Simulation summary

crystal  case  functional  remark  result
vacancy-compensated La-doped HfO2 (monoclinic, P21/c) with 12.5% La on cation sites and 3.12% vacancies on O sites  Hf28La4O62 SQS supercell, one configuration, matched to the polar phase's (001) plane at -2% biaxial strain, own lowest-energy orientation  HSE06 on r2SCAN+rVV10 geometries  not checked against measurements  calculated band-gap energy (counting any defect levels) 5.38 eV
tetragonal (P42/nmc) Hf0.5Zr0.5O2 co-doped with 12.5 at.% Y and 12.5 at.% Ta (cation basis)  σ = 0, single SQS configuration, Hf12Zr12Y4Ta4O64  HSE06 on r2SCAN+rVV10 geometries  not checked against measurements  calculated band-gap energy (counting any defect levels) 5.45 eV
bilayer of H-WSTe (Te-W-S from the bottom) on WSe2 in AbA BcB stacking  stacking notation starts at the bottom, capitals mark anions, common in-plane lattice imposed on the layers  rev-vdW-DF2  not checked against measurements  calculated band-gap energy 0.86 eV
w-GaN:Sc with Sc at 8.33% of cation sites  (0001) film, +2% epitaxial strain, one Ga44Sc4N48 SQS supercell  DFT-LDA  the same calculation in HSE06 missed its lab check  calculated band-gap energy (counting any defect levels) 2.04 eV
rock-salt MgO with 4 Be for Mg in 16 formula units  one quasi-random cell, (111) film at 0% biaxial strain, space group P1  HSE06 on r2SCAN+rVV10 geometries  not checked against measurements; for one orientation of the dopants  calculated band-gap energy 6.49 eV
α-PbO2-type TiO2 with 2 Er substituted for Ti and 1 O vacancy per 16 formula units  lowest in energy of the arrangements tried, cell shape and volume relaxed, space group P1  HSE06 on r2SCAN+rVV10 geometries  not checked against measurements; the α-PbO2-type cell is partly reconstructed; the α-PbO2-type cell's phonons weren't tested; 4f levels left out  calculated band-gap energy 4.19 eV
polar orthorhombic (Pca21) ZrO2 with Sc on 6.25% of the cation sites and compensating vacancies on 1.56% of the O sites  stress-free, one quasi-random Zr30Sc2O63 cell, uniform polarization reversal through the tetragonal structure  HSE06 on r2SCAN+rVV10 geometries  -  calculated band-gap energy (at the transition state) 5.35 eV
Y-doped polar orthorhombic ZrO2 (Pca2₁) with Y on 6.25% of cation sites, compensating vacancies on 1.56% of O sites, and the dopants filling adjacent cation planes normal to b in turn  Zr30Y2O63 supercell, cell shape and volume relaxed to zero stress  HSE06 on r2SCAN+rVV10 geometries  not checked against measurements  calculated band-gap energy (counting any defect levels) 4.88 eV